First-principles data

orthorhombic Zr2Ca3O7 [Cmcm] was studied in r²SCAN+rVV10, where its net moment equals 0.00 μB/atom.